formula	symmetry	system	theory	remark	result
θ-Al2O3	C2/m	Hf migration by the interstitial mechanism, path: the lowest for long-range travel along one line, charge +2	HSE06	depends on the cell's size; not checked against measurements	migration energy 2.78 eV
polar orthorhombic (Pca21) Hf0.5Zr0.5O2 with uncompensated vacancies on 3.12% of the O sites	-	(001) film at -2% biaxial strain, one quasi-random Hf16Zr16O62 cell, uniform polarization reversal with the polar and spacer layers swapping roles	r2SCAN+rVV10	not checked against measurements	ΔE between final and initial polarization states, E_final − E_initial, with dopants kept on their original sites 11.4 meV per formula unit; P_s along c (ΔP/2) 60.9 μC/cm2
amorphous SiO2 bearing 4.1 fluorine atoms per square nanometer	-	C atom (bonded to 2 H, N and C; one of 4 alike) of intact adsorbed Hf(NEtMe)4, coverage 0.69 per nm²	PBEsol ΔSCF on r2SCAN+rVV10 geometries	its lab check passed, but had no case like this; one small patch, and a learned potential made the glass; the surface is metastable, as it has a lower form	C 1s binding energy (referenced to the vacuum level of the adsorbate-free surface, calibrated to one measured line) 291.30 eV
a single In adatom at an A step (with a square microfacet) of Os(0001)	-	-	RPBE	the same calculation in r2SCAN+rVV10 missed its lab check on barriers	diffusion barrier for hops on the terrace above the step 0.034 eV; ledge diffusion barrier, hopping at the foot of the step 0.388 eV; barrier for adatom descent by rolling over the step edge, from the upper-edge site 0.146 eV; excess energy of the hop-down transition state over the terrace-hop transition state 0.113 eV
amorphous SiO2 (OH/Si = 1/6, modeled as Si36O75H6)	-	reaction Si-OH + H2S → Si-SH + H2O of one molecule with one Si-OH bond, at one 1.62 Å bond picked as typical, with the attacked Si bonded to 4 O, and the leaving O to 1 H and 1 Si at an angle of 114° to the bond	r2SCAN+rVV10	barely checked against measurements; the glass is a bond-switching model; probably about 0.2 eV too low, to judge by coupled cluster on molecules; the highest of 2 saddles	barrier height ΔE‡ relative to the infinitely separated molecule and glass 1.41 eV; activation energy relative to the molecule's lowest-energy state next to the bond 1.91 eV
Ga3AlP4	P-43m	K on Ga's site, an ordered alloy, in the growth that favours it most, with chemical potentials relative to the elements of -0.84 eV for K and -0.66 eV for Ga	r2SCAN with HSE06 band edges	not converged with the cell's size; the defect may not keep this charge in a larger cell; not checked against measurements	E_form at the VBM (q = +3) 4.87 eV
non-crystalline In-Zn oxide of metal composition In:Zn = 1:5	-	O atom (bonded to 1 In and 3 Zn; 3.46 Å from the defect) at an O vacancy (charge +2; the missing O was bonded to 4 Zn; nearest metals Zn at 1.7 Å, Zn at 2.4 Å, Zn at 2.7 Å, Zn at 2.9 Å and In at 3.1 Å)	HSE06 on r2SCAN geometries	such values missed their lab check; a learned potential made the glass; includes a lasting rearrangement of the glass	oxygen-17 quadrupolar coupling C_Q -2.57 MHz
homogeneous gas-phase protolytic reaction between MoO2(NH2)Br and NH3 producing MoO2(NH2)2 and HBr	-	-	transition-state theory with Eckart tunneling on PBE0-D3(BJ)//ωB97X-D3(BJ)	the same calculation in ωB97M-V missed its lab check on rates	log10 of the bimolecular rate constant in cm³/(molecule·s) at 100 °C (high-pressure limit) -20.3; log10 of the bimolecular rate constant in cm³/(molecule·s) at 200 °C (high-pressure limit) -18.9; log10 of the bimolecular rate constant in cm³/(molecule·s) at 300 °C (high-pressure limit) -17.9; log10 of the bimolecular rate constant in cm³/(molecule·s) at 400 °C (high-pressure limit) -17.2
clean 2×1-reconstructed Si0.5Ge0.5(001) surface	-	band of the Si-H stretch of SiH bonded to two Ge and Si (one mode per cell) at the reacting site after the step SiH3CH3(g) → SiH2CH3* + H* (at the two atoms of one dimer (bare Si and bare Si)), 2.5 nm² cell	GGA-PBEsol	the product may have lower forms	ν̃_harm 2081 1/cm
atomic C adsorbed on Ir(211) precovered with 5.5 O per nm²	-	1.09 nm² cell	r2SCAN+rVV10//rev-vdW-DF2	the same calculation in rev-vdW-DF2 missed its lab check on clean surfaces	formation energy ΔE_f with respect to gaseous CH4 and H2 1.44 eV; shift in adsorption energy vs. the clean surface (positive if weaker) 0.16 eV
the reaction Co(iPr-amd)2(g) + 2 SiH3N(CH3)2(g) → CoSi2(s) + 4 CH2CNCCH(g) + 2 CH3NCH2(g) + 15 H2(g)	-	iPr-amd: N,N'-diisopropylacetamidinate	r2SCAN+rVV10//rev-vdW-DF2	this method missed its lab check, putting depositions too far uphill	electronic energy of reaction 26.52 eV; reaction free energy at 200 °C with each gas at 1 bar 10.99 eV; reaction free energy at 300 °C with each gas at 1 bar 8.45 eV; reaction free energy at 400 °C with each gas at 1 bar 5.87 eV
amorphous multicomponent oxide with In, Ga and Zn cations in a mole ratio of 1:1:4	-	O atom (bonded to 1 Ga and 2 Zn; 3.15 Å from the defect) at an O vacancy holding one H (charge -1; as H on metal; the missing O was bonded to 1 In and 2 Zn; nearest metals Zn at 1.6 Å, Zn at 1.8 Å, In at 1.8 Å, In at 2.8 Å and Zn at 2.8 Å)	r²SCAN	such values missed their lab check; a learned potential made the glass; metals trap two of the electrons, and in HSE06 such forms are almost never as stable as charge +1	oxygen-17 quadrupolar coupling C_Q 4.05 MHz; η (EFG) 0.45
reaction Si3H8* → SiH3SiH2* + SiH3* on Ni-terminated δ-Ni2Si(100) (axes b < a < c) precovered with 2.9 PF3 per nm²	-	1.05 nm² cell	RPBE//rev-vdW-DF2	the layer rearranges into a higher form than its reference, and a lower one may exist; the barrier may be too low, as DFT didn't follow the whole path	E_a,rev (from separately adsorbed products) 1.51 eV; apparent activation energy relative to the gas-phase reactant -0.88 eV
bixbyite In2O3	Ia-3	Zn on In's site next to interstitial F, charge -1, spin 1/2, on the In site with 6 O at a mean 2.18 Å, about C1 symmetry, nucleus: In with 6 O at 2.15 to 2.24 Å, 4.51 Å from the atom with the most spin	DD-PBE0 on HSE06 geometries	the isotropic part lacks core polarization	A_iso(¹¹⁵In) -21.6 MHz; ¹¹⁵In anisotropic HF coupling A_aniso (A∥ = A_iso + 2A_aniso) 1.52 MHz
amorphous multicomponent oxide with In, Ga and Zn cations in a mole ratio of 5:1:6	-	Zn atom (bonded to 5 O; 2.88 Å from the defect) at an O vacancy (charge +2; the missing O was bonded to 4 Zn; nearest metals Zn at 2.5 Å, Zn at 2.6 Å, Zn at 2.6 Å, Zn at 2.9 Å and Zn at 3.0 Å)	r²SCAN	such values missed their lab check; a learned potential made the glass	⁶⁷Zn quadrupole coupling C_Q (eQV_zz/h) 23.8 MHz; η (EFG) 0.69
4H-silicon carbide	-	oxygen interstitial adjacent to scandium at the silicon position, 4H polytype, charge +1, C1 but nearly Cs symmetry, local vibrational mode: the 2nd highest of 2, mostly of atoms other than the defect's O	PBEsol at r2SCAN's lattice	the ground state's spin is unsure; may lie within the host's longitudinal optical band	ν_harm 937 1/cm
Al–N bond cleavage in AlCl2(H2O)-NH2 (a cluster model of AlN) by HF in aqueous solution	-	3 further explicit waters, etchant at 1 mol/L, a path on which the metal first binds the new group	ωB97M-V/C-PCM//B3LYP-D4	this method missed its lab check; the change with temperature is unreliable; the metal has fewer neighbors than in many solids, so may react far more easily than its film; the metal may hold too few waters; ωB97M-V's barriers on metals are below measured ones	decadic logarithm of the Eyring–Polanyi rate per bond in s⁻¹ at 80 °C with etchant at 1 mol dm⁻³ 3.8
rutile germania	-	chromium at the germanium position, charge +1, spin 1/2, about D2h symmetry, nucleus: Ge with 6 O at 1.87 to 1.96 Å, 3.46 Å from the atom with the most spin, mean of 4 alike	DD-PBE0 on HSE06 geometries	the sign means little, as η is near 1	e²qQ/h of ⁷³Ge -21.0 MHz
molybdenum disilicide	#139	freestanding 1.19 nm thick membrane with (101) surface orientation, made, 12 atomic layers, both faces Si-terminated and cut 0.99 Å above the next Mo layer, with 7.4 F atoms/nm² adsorbed in an ordered layer on the top face	RPBE on rescaled r2SCAN geometries	this method missed its lab check on elements' work functions	electron work function W, mean of the top and bottom sides 4.80 eV
diamond cubic silicon	-	substitutional sulfur atom adjacent to a substitutional bismuth atom, charge 0, spin 1/2, about Cs symmetry, nucleus: Bi with 3 Si at 2.62 Å, part of the defect, 3.82 Å from the atom with the most spin	r2SCAN on HSE06 geometries	probably depends on the cell's size	Voronoi spin population of the atom 0.006 electrons
SiH(NMe2)3 adsorbed on fluorinated anatase TiO2(101), with 5.2 terminal F and 5.2 bridging F per nm²	-	coverage 0.86 per nm², reacted: SiC6H19N3F (with F from the surface, unbound), 1 Si-H bond opened and 1 N-H bond formed	r2SCAN+rVV10	not checked against measurements; electrons probably enter the slab's conduction band, so it's sensitive to the cell and method; other products may be lower	reactive adsorption energy relative to the gas-phase molecule (negative = exothermic) -2.71 eV
wurtzite AlN	P63mc	Si on Al's site next to a vacancy of N, charge +1, spin 1/2, about Cs symmetry, nucleus: Al with 3 N at 1.87 to 1.89 Å, 3.2 Å from the atom with the most spin	r2SCAN on HSE06 geometries	-	²⁷Al nuclear quadrupole coupling constant (NQCC) 13.5 MHz; Voronoi spin population of the atom 0.093 electrons
planar-constrained hexagonal h-AlN with 4.17% of the cations replaced by In and 4.17% by La	-	stress-free, one quasi-random Al44In2La2N48 cell	LDA	not checked against measurements	lattice parameter a 3.333 Å; cell parameter c 4.239 Å
P on Si's site with added H near the interface of nitrided SiO2 on 4H-SiC(11-20)	-	2.2 Å into the 4H-SiC from interface 1	TASK	one site in one model; its depth differs with its charge; the same calculation in HSE06 missed its lab check	(+2/0) charge transition level above the VBM of 4H-SiC 1.90 eV
reaction MoO2(acac)2* → MoO(acac)2* + O* on Mo(110) precovered with 1.1 acac per nm²	-	1.75 nm² cell, acac: acetylacetonate	optB88-vdW//rev-vdW-DF2	the same calculation in rev-vdW-DF2 missed its lab check on clean surfaces' barriers; the program warned about an electronic state; the saddle has no imaginary mode on a rigid slab; the search may have missed a lower arrangement of the layer	activation barrier relative to the adsorbed reactant 0.40 eV
clean Ag(100) surface after uptake of 6.0 F atoms/nm²	-	removal of one surface atom as Ag(g), 1.33 nm² cell	rev-vdW-DF2//r2SCAN+rVV10	not checked against measurements; an upper bound	lowest-energy removal cost among the sites examined, any ligands taken off the surface 3.08 eV
amorphous multicomponent oxide with In, Ga and Zn cations in a mole ratio of 2:1:3	-	O atom (bonded to 4 In; 2.95 Å from the defect) at an O vacancy (charge 0; the missing O was bonded to 2 In and 2 Zn; nearest metals In at 1.3 Å, Zn at 2.1 Å, In at 2.4 Å, Zn at 3.1 Å and Zn at 3.1 Å)	LAK on r2SCAN geometries	such values missed their lab check; a learned potential made the glass	oxygen-17 quadrupolar coupling C_Q 2.87 MHz
gas-phase transition state en route from MoOCl4 and HCOOH to the addition product Mo(HCOO)(OH)Cl4	-	singlet path	ωB97X-D3(BJ)	-	abs(ν_imag) 48 1/cm; net Hirshfeld charge on the first reactant moiety -0.05 e
MgO	Fm-3m	B on Mg's site next to Sc on Mg's site, charge +2	r²SCAN	such values missed their lab check, which had only other elements	initial-state Mg 2p BE shift vs. the perfect crystal (avg. of 2 atoms, 3.6 Å from defect center) 1.02 eV; initial-state shift in Mg 2p core-electron binding energy (ΔCEBE) from its perfect-crystal value, for a single atom 4.2 Å from the defect center 1.00 eV
diamond(100)-(2×1), with one H on each dimer atom, after replacing 11.9 H per nm² by Cl	-	1.01 nm² cell	r2SCAN+rVV10	this method missed its lab check on level shifts	VBM of the upper half of the slab vs. vacuum -5.87 eV; LUMO level of the upper half of the slab relative to vacuum -1.81 eV
perovskite (CaTiO3)_8 cell with 1 H inserted interstitially and In occupying 1 of the Ti positions	-	lowest arrangement found, stress-free, space group P1, pseudocubic axes a ≤ b ≤ c	PBEsol on r2SCAN+rVV10 geometries	not checked against measurements	mean Z*_aa(In) 3.93 e; mean indium dynamical effective charge along the b axis 4.01 e; average c-axis Born charge of indium 4.05 e; mean Z*_aa(O) -2.85 e; mean oxygen dynamical effective charge along the b axis -2.79 e; average c-axis Born charge of oxygen -2.75 e
amorphous multicomponent oxide with In, Ga and Zn cations in a mole ratio of 2:1:1	-	O atom (bonded to 1 In, 1 Ga and 2 Zn; 3.04 Å from the defect) at an O vacancy (charge 0; the missing O was bonded to 3 In and 1 Zn; nearest metals In at 1.8 Å, Zn at 2.1 Å, In at 2.3 Å, In at 2.3 Å and Ga at 3.3 Å)	HSE06 on r2SCAN geometries	such values missed their lab check; a learned potential made the glass	oxygen-17 quadrupolar coupling C_Q 4.56 MHz